ZrTiNi2Si2 (P-4m2) | DFT (r2SCAN) | elastic Debye temperature θ<sub>D</sub> 546.3 K
WC-type MoN (P-6m2) | DFT (r2SCAN) | elastic Debye temperature θ<sub>D</sub> 687.3 K